Relaxed structures from a DFT study of Se on N's site at the threading screw (c-type) dislocation in AlN (P63mc)

They can include metastable forms and reference structures, such as a clean host or a free molecule. Learned potentials proposed many of the starting structures, and made any amorphous part.

The defect in the dipole's cell (Al336N335Se, charge +1), relaxed in r2SCAN:
672
Lattice="17.0646 -18.8737 2.4891 20.2065 18.8737 -2.4891 0 0 9.9566" pbc="T T T"
N 26.65 11.688 -1.419
N 17.389 11.665 -1.309
N 15.854 14.321 -1.27
N 20.47 11.691 -1.195
N 23.561 11.699 -1.233
N 18.925 14.4 -1.075
Al 14.234 9.873 -1.004
N 22.02 14.404 -1.038
Al 26.674 9.888 -0.877
Al 15.8 7.214 -0.819
Al 25.108 7.207 -0.758
Al 17.36 9.872 -0.753
Al 15.811 12.525 -0.794
N 20.465 17.106 -0.776
Al 23.563 9.895 -0.692
Al 25.128 12.583 -0.673
Al 17.34 4.5 -0.563
Al 18.899 7.185 -0.648
Al 22.003 7.195 -0.629
Al 20.459 9.886 -0.649
Al 18.914 12.577 -0.604
Al 22.019 12.586 -0.565
Al 20.443 4.498 -0.48
Al 23.552 4.507 -0.543
Al 17.361 15.262 -0.475
Al 20.471 15.276 -0.37
N 34.36 1.807 -0.225
N 4.917 4.513 -0.104
Al 1.809 0.888 0.101
Al 4.905 0.888 0.096
N 31.115 1.803 0.103
N 7.982 4.623 0.099
Al 14.107 -0.922 0.19
Al 26.475 -0.868 0.156
Al 35.963 0.884 0.157
N 9.336 2.083 0.177
N 32.828 4.505 0.225
N 27.91 -2.076 0.282
Al 7.945 0.93 0.252
Al 32.77 0.905 0.308
N 9.599 7.218 0.407
Al 15.761 -3.581 0.485
Al 25.05 -3.592 0.51
Al 6.457 3.6 0.484
N 11.068 -4.502 0.598
Al 29.72 -1.394 0.632
N 11.158 4.511 0.589
N 11.157 9.911 0.559
N 29.783 -4.535 0.726
Al 11.063 1.504 0.674
N 29.699 4.519 0.674
Al 12.664 -3.528 0.82
Al 7.979 6.355 0.811
N 12.707 7.211 0.766
Al 26.586 -6.359 0.914
Al 28.081 -3.831 0.92
Al 31.301 3.553 0.918
Al 9.448 3.778 0.885
N 28.185 7.203 0.874
N 14.257 9.903 0.895
N 12.871 1.965 1.032
N 26.635 9.885 1.023
N 7.986 -4.481 1.056
N 31.456 -1.945 1.141
N 26.576 4.546 1.095
N 14.277 4.555 1.094
N 15.814 7.209 1.08
N 25.065 7.213 1.138
N 17.366 9.89 1.144
N 15.824 12.58 1.099
Al 11.134 -6.284 1.177
N 9.572 -1.729 1.224
N 28.08 1.883 1.222
Al 11.116 6.307 1.172
N 23.539 9.907 1.208
N 25.098 12.602 1.229
Al 9.576 -8.987 1.317
Al 29.745 -6.323 1.311
N 17.337 4.473 1.336
Al 29.78 6.3 1.28
N 18.897 7.18 1.251
N 21.983 7.195 1.271
Al 12.672 8.999 1.331
N 20.451 9.896 1.251
N 18.917 12.601 1.294
N 22.006 12.606 1.334
N 4.912 -4.472 1.351
N 20.428 4.477 1.42
N 23.513 4.501 1.357
N 17.38 15.302 1.418
Al 9.572 -3.612 1.51
N 6.439 -1.77 1.531
N 25.018 1.829 1.52
Al 28.224 8.993 1.463
Al 14.231 11.687 1.498
N 20.468 15.304 1.527
Al 8.024 -6.295 1.55
N 15.759 1.748 1.57
N 21.96 1.781 1.649
Al 12.699 3.683 1.557
Al 28.164 3.721 1.565
Al 14.233 6.342 1.578
Al 26.643 6.341 1.629
Al 15.791 9 1.632
Al 31.343 -3.666 1.669
N 3.362 -1.767 1.678
N 34.409 -1.757 1.676
N 18.864 1.77 1.653
Al 25.103 9.002 1.714
Al 26.66 11.659 1.665
Al 17.331 6.293 1.811
Al 23.541 6.314 1.847
Al 18.9 8.981 1.804
Al 22.003 8.995 1.833
Al 17.362 11.669 1.768
Al 23.563 11.69 1.846
Al 15.819 14.345 1.778
Al 6.479 -3.605 1.919
Al 15.764 3.604 1.908
Al 25.077 3.653 1.931
Al 20.44 6.294 1.904
Al 20.461 11.683 1.882
N 17.286 -0.931 1.977
N 20.391 -0.922 1.956
N 23.452 -0.915 1.966
N 26.35 -0.82 2.001
N 1.803 0.927 2.001
N 4.907 0.935 2.001
Al 29.442 0.992 2.002
Al 18.917 14.372 2.003
Al 22.021 14.379 2.04
Al 3.372 -3.597 2.084
N 14.084 -0.977 2.11
N 7.952 0.947 2.117
N 35.954 0.93 2.05
Al 18.872 3.6 2.062
Al 21.978 3.61 2.067
N 18.864 -3.613 2.246
Al 7.891 -0.881 2.226
Al 10.673 -0.706 2.208
N 29.349 -0.718 2.204
Al 14.127 0.945 2.181
Al 26.522 0.989 2.165
N 32.758 0.962 2.219
N 18.869 -14.374 2.338
N 21.975 -3.612 2.259
Al 32.777 -0.952 2.292
Al 4.905 -0.906 2.342
Al 17.302 0.909 2.323
Al 20.409 0.913 2.345
Al 23.501 0.929 2.313
Al 20.472 17.069 2.295
N 15.743 -14.377 2.436
N 20.427 -6.296 2.431
N 15.747 -3.62 2.38
N 25.083 -3.592 2.413
Al 27.91 -1.718 2.364
Al 1.815 -0.906 2.389
Al 35.974 -0.908 2.397
N 10.981 1.012 2.442
N 6.475 3.627 2.389
N 17.315 -11.689 2.517
N 20.427 -11.676 2.486
N 18.873 -8.99 2.517
N 17.316 -6.302 2.485
N 23.545 -6.292 2.533
N 23.525 -11.637 2.608
N 15.766 -9.004 2.63
N 21.982 -8.973 2.553
Al 18.844 -1.783 2.648
N 14.2 -11.68 2.696
N 25.104 -8.977 2.742
N 14.208 -6.341 2.686
N 12.636 -3.681 2.725
Al 15.728 -1.77 2.717
Al 21.926 -1.78 2.651
Al 24.955 -1.756 2.739
Al 3.36 1.786 2.682
N 9.552 3.704 2.743
N 8.025 6.334 2.711
N 26.654 -6.279 2.814
N 28.153 -3.538 2.806
Al 6.44 1.79 2.778
Al 34.404 1.766 2.81
N 31.302 3.696 2.811
Al 17.32 -15.293 2.886
Al 20.425 -15.291 2.861
N 12.644 -8.993 2.885
Al 20.416 -4.48 2.899
Al 18.877 -12.596 3.037
N 11.079 -11.676 2.996
Al 17.319 -4.482 2.957
Al 23.518 -4.476 2.985
Al 9.492 1.859 3.046
Al 4.91 4.489 2.971
Al 14.211 -15.295 3.062
Al 15.774 -12.597 3.141
Al 21.972 -12.583 3.083
Al 17.332 -9.9 3.144
Al 20.426 -9.886 3.107
Al 18.877 -7.186 3.065
Al 21.972 -7.174 3.093
N 11.087 -6.302 3.077
N 11.157 6.284 3.072
Al 23.515 -9.863 3.226
N 9.537 -8.986 3.215
Al 15.788 -7.207 3.189
N 29.776 -6.235 3.211
Al 14.239 -4.54 3.17
Al 7.976 4.528 3.23
N 29.737 6.303 3.182
N 12.711 8.975 3.231
Al 14.23 -9.892 3.326
Al 25.07 -7.18 3.284
Al 26.61 -4.46 3.281
Al 12.722 -1.96 3.314
Al 32.902 4.541 3.269
Al 12.671 -12.584 3.386
N 9.429 -3.719 3.379
Al 31.41 1.968 3.399
N 28.056 3.771 3.435
N 28.194 8.996 3.363
N 14.292 11.653 3.395
Al 26.633 -9.869 3.483
Al 12.68 -7.203 3.475
N 7.962 -6.325 3.451
N 12.665 3.526 3.454
N 14.248 6.272 3.472
N 26.599 6.355 3.528
Al 9.564 7.195 3.477
N 15.818 8.967 3.529
Al 11.125 -9.892 3.623
Al 28.189 -7.171 3.607
N 31.364 -3.537 3.586
N 25.081 9.009 3.613
Al 11.124 9.881 3.639
N 26.642 11.676 3.566
Al 11.103 -4.514 3.664
N 29.632 1.457 3.74
Al 11.072 4.5 3.687
Al 29.756 4.508 3.749
N 17.349 6.264 3.71
N 23.529 6.292 3.75
N 18.916 8.968 3.703
N 22.002 8.988 3.734
N 17.394 11.66 3.663
N 23.558 11.705 3.746
N 15.888 14.342 3.665
Al 9.571 -7.205 3.836
Al 29.723 -4.437 3.803
N 6.438 -3.57 3.829
N 10.966 -1.363 3.801
N 15.781 3.561 3.799
N 25.057 3.607 3.842
N 20.445 6.272 3.804
N 20.473 11.688 3.783
Al 12.662 7.186 3.856
Al 28.217 7.21 3.943
N 18.944 14.386 3.904
N 22.029 14.405 3.941
N 3.352 -3.568 3.983
N 26.524 0.922 4.03
N 18.88 3.571 3.961
N 21.974 3.577 3.967
Al 14.238 9.861 3.976
N 7.911 -0.861 4.073
N 14.116 0.864 4.095
Al 14.193 4.483 4.149
Al 26.666 9.884 4.106
Al 7.975 -4.59 4.173
Al 9.292 -2.052 4.205
N 4.892 -0.871 4.241
N 32.843 -0.866 4.216
N 17.3 0.875 4.216
N 20.416 0.879 4.244
N 23.508 0.886 4.218
Al 12.44 1.759 4.247
Al 27.958 2.072 4.192
Al 26.595 4.617 4.222
Al 15.778 7.18 4.158
Al 25.083 7.235 4.225
Al 17.354 9.863 4.222
Al 15.826 12.532 4.168
N 20.503 17.104 4.196
N 1.811 -0.874 4.286
N 35.986 -0.87 4.288
Al 18.887 7.18 4.328
Al 20.454 9.884 4.33
Al 23.555 9.904 4.288
Al 25.128 12.587 4.306
Al 4.914 -4.498 4.43
Al 17.309 4.488 4.413
Al 23.522 4.521 4.44
Al 21.99 7.2 4.352
Al 18.92 12.568 4.375
Al 22.02 12.587 4.414
N 18.882 -1.813 4.546
Al 20.424 4.498 4.498
Al 17.395 15.254 4.499
Al 31.388 -1.905 4.579
N 15.798 -1.826 4.612
N 21.989 -1.811 4.552
N 25.125 -1.79 4.639
N 3.388 1.814 4.582
Al 15.697 1.8 4.591
Al 25.041 1.855 4.646
Al 20.486 15.274 4.605
Al 6.443 -1.804 4.67
Al 34.428 -1.809 4.701
N 6.525 1.814 4.679
Al 18.851 1.806 4.724
Al 21.961 1.815 4.732
N 34.462 1.822 4.707
N 17.316 -15.261 4.785
N 20.429 -15.259 4.761
N 20.443 -4.498 4.8
Al 3.363 -1.804 4.762
N 18.879 -12.577 4.936
N 17.33 -4.509 4.856
N 23.583 -4.488 4.889
N 9.707 1.861 4.903
N 4.942 4.502 4.873
N 14.198 -15.26 4.957
N 15.763 -12.577 5.04
N 21.988 -12.565 4.983
N 17.33 -9.897 5.044
N 20.438 -9.88 5.008
N 18.885 -7.195 4.965
N 22 -7.18 4.995
Al 17.337 -0.883 5.05
Al 20.424 -0.882 5.037
N 23.546 -9.867 5.124
N 15.789 -7.23 5.088
N 14.266 -4.618 5.065
N 12.912 -2.079 5.146
Se 28.921 -1.509 5.133
Al 23.515 -0.865 5.06
Al 26.566 -0.723 5.091
Al 1.834 0.888 5.079
Al 4.944 0.885 5.084
Al 36.016 0.887 5.129
N 8.059 4.519 5.12
Al 17.32 -17.09 5.193
N 14.212 -9.88 5.224
N 25.116 -7.189 5.18
N 26.735 -4.487 5.191
Al 14.301 -0.927 5.218
Al 8.136 0.924 5.181
N 31.566 2.039 5.228
N 32.905 4.598 5.169
N 12.656 -12.537 5.278
Al 18.884 -3.58 5.324
Al 21.989 -3.579 5.335
Al 32.979 0.924 5.34
Al 18.878 -14.393 5.416
N 26.67 -9.88 5.381
N 12.651 -7.208 5.377
Al 15.788 -3.597 5.446
N 9.61 7.196 5.375
Al 15.777 -14.395 5.514
N 11.093 -9.888 5.523
N 28.244 -7.197 5.507
Al 20.432 -6.277 5.51
Al 25.11 -3.569 5.505
Al 6.481 3.582 5.478
N 11.156 9.876 5.537
Al 17.334 -11.697 5.595
Al 20.427 -11.685 5.564
Al 18.883 -8.986 5.595
Al 21.976 -8.973 5.633
Al 17.338 -6.288 5.559
Al 23.535 -6.274 5.615
N 11.09 -4.505 5.562
N 11.178 4.503 5.58
Al 23.513 -11.666 5.695
Al 15.797 -9.004 5.711
N 9.541 -7.199 5.736
N 29.87 -4.545 5.722
Al 11.187 -1.498 5.651
Al 29.831 1.444 5.654
N 29.742 4.492 5.654
Al 14.239 -11.674 5.771
Al 25.079 -8.986 5.818
Al 14.269 -6.35 5.78
Al 9.58 3.53 5.806
Al 8.017 6.294 5.782
N 12.705 7.187 5.752
N 28.19 7.206 5.844
Al 26.638 -6.309 5.876
Al 12.8 -3.775 5.854
N 14.268 9.865 5.874
Al 12.681 -8.996 5.963
N 9.379 -1.959 6.016
N 28.022 1.94 6.019
Al 31.443 3.735 5.961
N 14.265 4.482 6.031
N 26.648 9.903 6.005
Al 11.127 -11.678 6.082
Al 11.133 -6.302 6.142
N 7.973 -4.548 6.077
Al 28.25 -3.757 6.055
N 26.605 4.554 6.123
N 15.811 7.178 6.054
N 25.076 7.216 6.124
N 17.377 9.859 6.12
N 15.863 12.511 6.066
N 12.679 1.735 6.194
Al 11.113 6.282 6.162
Al 29.781 6.3 6.243
N 18.904 7.17 6.228
N 20.459 9.889 6.23
N 23.546 9.909 6.188
N 25.111 12.612 6.205
Al 9.578 -8.989 6.293
Al 29.773 -6.34 6.295
N 4.914 -4.465 6.329
N 17.341 4.471 6.315
N 23.535 4.477 6.34
N 21.993 7.186 6.252
Al 12.676 8.976 6.31
N 18.928 12.588 6.276
N 22.015 12.606 6.313
N 20.441 4.47 6.399
Al 28.232 8.999 6.44
N 17.395 15.284 6.407
Al 9.55 -3.678 6.537
N 31.561 -1.825 6.465
N 25.112 1.745 6.549
N 15.81 1.773 6.494
Al 12.677 3.614 6.484
Al 14.229 6.292 6.532
Al 14.255 11.641 6.474
N 20.483 15.303 6.504
Al 8.018 -6.337 6.554
N 34.527 -1.785 6.601
N 6.491 -1.741 6.565
N 18.888 1.768 6.625
N 21.994 1.767 6.633
Al 28.187 3.668 6.564
Al 26.657 6.348 6.623
Al 15.796 8.972 6.606
Al 26.684 11.69 6.643
Al 31.401 -3.697 6.688
N 3.386 -1.763 6.663
Al 25.113 9.011 6.695
Al 17.385 11.631 6.748
Al 17.337 6.287 6.79
Al 23.555 6.301 6.826
Al 18.911 8.968 6.784
Al 22.012 8.991 6.812
Al 23.576 11.695 6.824
Al 15.886 14.242 6.79
Al 6.487 -3.599 6.898
N 20.437 -0.925 6.935
N 23.55 -0.936 6.948
Al 15.773 3.606 6.886
Al 25.108 3.613 6.91
Al 20.448 6.287 6.883
Al 20.474 11.678 6.862
N 26.731 -0.987 7.03
N 17.338 -0.931 6.954
N 1.833 0.929 6.98
N 4.953 0.937 6.979
N 36.003 0.93 7.034
Al 18.883 3.598 7.037
Al 21.993 3.6 7.049
Al 18.937 14.364 6.982
Al 22.036 14.38 7.019
N 17.341 -17.058 7.092
Al 3.381 -3.594 7.067
N 14.298 -0.94 7.082
N 8.16 0.983 7.102
N 18.883 -3.614 7.224
N 21.996 -3.618 7.233
Al 8.123 -0.942 7.172
Al 30.249 -0.764 7.191
Al 11.565 0.721 7.176
Al 14.353 0.886 7.19
Al 26.747 0.948 7.165
N 32.958 0.922 7.204
N 18.886 -14.373 7.316
Al 4.947 -0.903 7.325
Al 33.078 -0.905 7.332
Al 17.343 0.909 7.297
Al 20.436 0.909 7.324
Al 23.55 0.909 7.301
Al 20.497 17.067 7.282
N 15.772 -14.366 7.413
N 20.436 -6.299 7.409
N 15.773 -3.622 7.352
N 25.119 -3.636 7.392
N 11.273 -0.996 7.411
Al 1.843 -0.904 7.369
Al 36.04 -0.909 7.38
N 29.94 0.961 7.436
N 6.496 3.623 7.374
N 17.327 -11.684 7.495
N 20.439 -11.682 7.465
N 18.88 -8.991 7.495
N 21.99 -8.986 7.532
N 17.327 -6.304 7.46
N 23.55 -6.303 7.514
N 23.547 -11.675 7.59
N 15.775 -8.994 7.61
Al 18.881 -1.784 7.629
Al 21.977 -1.786 7.628
N 14.223 -11.65 7.671
N 25.103 -9.005 7.714
N 14.225 -6.327 7.68
N 12.696 -3.697 7.712
Al 15.805 -1.787 7.739
Al 25.096 -1.778 7.686
Al 3.388 1.787 7.657
Al 6.512 1.772 7.713
N 9.609 3.686 7.711
N 8.037 6.341 7.673
Al 20.442 -15.293 7.839
N 26.655 -6.351 7.764
Al 34.467 1.787 7.829
N 31.335 3.659 7.835
Al 17.34 -15.291 7.865
N 12.648 -8.984 7.863
Al 17.335 -4.487 7.932
Al 20.429 -4.482 7.878
N 28.222 -3.754 7.893
Al 14.242 -15.278 8.022
Al 18.886 -12.596 8.015
N 11.091 -11.667 7.985
Al 18.883 -7.188 8.043
N 11.092 -6.277 8.043
Al 23.526 -4.483 7.967
Al 12.755 -1.852 8.013
Al 4.921 4.481 7.953
Al 15.786 -12.587 8.116
Al 21.982 -12.595 8.064
Al 17.338 -9.896 8.124
Al 20.43 -9.891 8.086
Al 21.975 -7.184 8.073
Al 31.358 1.814 8.143
N 11.16 6.304 8.063
N 29.738 6.281 8.144
Al 23.521 -9.891 8.202
N 9.542 -8.97 8.194
Al 15.799 -7.202 8.177
N 29.794 -6.34 8.191
Al 14.269 -4.524 8.197
Al 8.005 4.54 8.159
N 12.71 8.986 8.209
Al 14.24 -9.874 8.307
Al 25.065 -7.216 8.256
Al 26.58 -4.572 8.265
Al 9.519 1.963 8.299
Al 32.916 4.511 8.291
N 28.198 8.984 8.34
Al 12.709 -12.536 8.372
Al 12.684 -7.192 8.448
N 8.003 -6.267 8.448
N 9.583 -3.518 8.434
Al 28.169 -1.991 8.362
N 12.819 3.725 8.355
N 14.287 6.329 8.433
N 14.272 11.666 8.376
Al 26.631 -9.896 8.46
N 31.463 -3.802 8.532
N 28.19 3.546 8.467
N 26.641 6.295 8.516
Al 9.565 7.197 8.462
N 15.824 8.99 8.507
Al 11.128 -9.88 8.603
Al 28.184 -7.215 8.591
Al 11.144 4.513 8.646
N 25.096 8.993 8.591
Al 11.119 9.879 8.616
Al 11.176 -4.496 8.661
Al 29.802 4.5 8.736
N 17.361 6.275 8.692
N 23.545 6.279 8.724
N 18.921 8.971 8.684
N 22.008 8.985 8.711
Al 9.589 -7.187 8.827
Al 29.8 -4.577 8.798
N 6.469 -3.556 8.789
N 29.91 -1.449 8.783
N 11.278 1.373 8.777
N 15.813 3.575 8.796
N 25.088 3.572 8.8
N 20.455 6.272 8.783
Al 12.678 7.202 8.822
N 18.901 3.572 8.937
N 21.994 3.573 8.946
Al 28.231 7.198 8.931
N 3.372 -3.567 8.965
N 14.335 0.867 9.038
Al 8.058 -4.481 9.131
N 8.134 -0.858 9.086
N 26.705 0.847 9.075
Al 14.275 4.591 9.147
Al 9.808 -1.757 9.239
N 4.949 -0.87 9.218
N 32.987 -0.888 9.176
N 17.356 0.875 9.196
N 20.441 0.878 9.222
N 23.548 0.873 9.194
Al 12.954 2.055 9.177
Al 26.66 4.521 9.17
Al 31.614 -2.094 9.262
N 1.833 -0.875 9.268
N 36.014 -0.878 9.28
Al 28.297 1.842 9.293
Al 4.945 -4.487 9.405
N 18.849 -1.813 9.528
N 21.95 -1.818 9.523
Al 6.552 -1.797 9.584
N 15.717 -1.811 9.64
N 25.021 -1.839 9.57
N 3.357 1.815 9.556
N 6.446 1.831 9.609
Al 15.805 1.807 9.631
Al 25.117 1.828 9.584
N 20.442 -15.258 9.738
Al 3.4 -1.802 9.734
Al 34.477 -1.818 9.738
Al 18.888 1.809 9.709
Al 21.992 1.811 9.706
N 17.329 -15.258 9.765
N 17.3 -4.502 9.834
N 20.419 -4.501 9.778
N 14.216 -15.257 9.927
N 18.88 -12.574 9.915
N 18.87 -7.192 9.944
N 23.531 -4.509 9.867
N 12.536 -1.858 9.87
N 15.765 -12.572 10.017
N 21.991 -12.573 9.964
N 17.321 -9.888 10.024
N 20.432 -9.882 9.987
N 21.982 -7.189 9.972
Al 17.296 -0.881 10.039
Al 20.4 -0.883 10.013
Al 23.479 -0.882 10.022
N 23.535 -9.88 10.099
N 15.761 -7.201 10.073
N 26.578 -4.631 10.144
N 14.184 -4.518 10.088
Al 17.348 -17.086 10.176
N 14.206 -9.879 10.206
N 25.08 -7.232 10.155
N 12.66 -12.56 10.271
N 12.636 -7.199 10.346
Al 18.862 -3.579 10.302
Al 21.96 -3.581 10.314
Al 18.887 -14.391 10.394
N 26.663 -9.885 10.362
Al 15.785 -14.388 10.489
Al 20.428 -11.688 10.543
N 11.091 -9.89 10.501
N 28.216 -7.206 10.495
Al 17.324 -6.281 10.542
Al 20.419 -6.278 10.488
Al 17.333 -11.691 10.574
Al 18.877 -8.984 10.574
Al 21.97 -8.978 10.609
Al 23.517 -6.287 10.588
Al 23.516 -11.673 10.665
Al 15.784 -8.989 10.69
N 9.544 -7.193 10.723
Al 14.239 -11.677 10.755
Al 25.065 -9.005 10.798
Al 14.226 -6.296 10.752
Al 12.677 -8.987 10.941
Al 11.126 -11.684 11.054
N 17.304 -17.062 12.076
